We ran RPBE//rev-vdW-DF2 on the reaction AlI2* + NiCl2* → AlClI2* + NiCl* on the Al-terminated NiAl(100) surface (remark: this method puts whole depositions too far uphill; an adsorbate has partly split) and found that its reaction energy (each species adsorbed separately) is -0.25 eV.
We ran HSE06-D3(BJ)//r2SCAN+rVV10 on the etch step (*Ge)(*GeH)2GeF + F2(g) → (*GeH)2GeF2 + *GeF (F2 breaking the Ge-Ge back bond) on H-Ge(110) surface with each top Ge atom singly terminated (lateral cell size: 1.36 nm²) (remark: not checked against measurements) and found that its reaction energy (from the separated reactants to the product) is -5.93 eV.
When the reaction Ti(CH3)2Cp2* → Ti(cyclo[CCHCHCHCH])(CH3)2(Cp)* + H* on Si/Ti-terminated C54-TiSi2(131) (axes a < b < c) is calculated with RPBE//rev-vdW-DF2 (remark: this method puts whole depositions too far uphill; an adsorbate's ring lies on the surface, and has nearly left its metal), the reaction energy (each species adsorbed separately) is 0.65 eV.
When the reaction CNH* → CN* + H* on Al-terminated D023-ZrAl3(110) is calculated with optB88-vdW//rev-vdW-DF2 (remark: not checked against measurements), the reaction energy (each species adsorbed separately) is -0.37 eV.